At the HSE06 level, a freestanding 2H-phase WSe<sub>2</sub> monolayer with one W atom replaced by Nb under 2% in-plane biaxial compression (remark: depends on the cell's size; a lower bound, as the guest's own compounds aren't counted; not checked against measurements) shows a formation energy when neutral (W-rich, with Nb from bcc Nb) of -0.73 eV and a formation energy when neutral (Se-rich, with Nb from bcc Nb) of -2.63 eV.

At the r2SCAN+rVV10 level, the Nb_Mo defect in freestanding single-layer 2H-MoS<sub>2</sub> at +2% biaxial strain (remark: not checked against measurements) shows a formation energy when neutral (from bcc Nb and bcc Mo) of -0.73 eV.

At the HSE06 level, P adatom on a freestanding 2H-WS<sub>2</sub> monolayer (remark: the same atoms are lower as another defect; not checked against measurements) shows a formation energy when neutral (from black P) of 3.10 eV.

According to HSE06, Ti_Te defect in a free-standing 2H-MoTe<sub>2</sub> monolayer (remark: a lower bound, as the guest's own compounds aren't counted; not checked against measurements) has a formation energy when neutral (Mo-rich, with Ti from hcp Ti) of 1.44 eV and a formation energy when neutral (Te-rich, with Ti from hcp Ti) of 1.94 eV.

According to r2SCAN+rVV10, F adatom on a freestanding 2H-MoSe<sub>2</sub> monolayer (remark: not checked against measurements) has a formation energy when neutral (from F2 gas) of -0.72 eV.